DFT results

r²SCAN gives a lead-for-indium substitution (Pb<sub>In</sub>) in MgIn<sub>2</sub>SnAs<sub>4</sub> [No. 121] (1 in 10) a substitution energy of 1.40 eV.
r²SCAN+SOC predicts that Br substituting for As (6-fold site) in WAs2 [C2/m] (4.17% Br) has a density of states within about 0.4 eV of the Fermi energy of 0.424 states/eV per atom.